{"compound": "Mo(110), with half a layer of O in threefold hollows (2×1)", "system": "surface Mo atom (bonded to 2 O and 10 Mo, and to Zn of the adsorbate; 1.1 Å below the adsorbate-free surface's top heavy atom) beside intact adsorbed ZnEt2, coverage 0.89 per nm²", "method": "r2SCAN on r2SCAN+rVV10 geometries", "remark": "at best metastable, as a reacted form is lower", "initial-state Bader charge of Mo (no core hole) [e]": 0.61, "q_Bader(Mo) with the core hole (hole charge included) [e]": 0.14}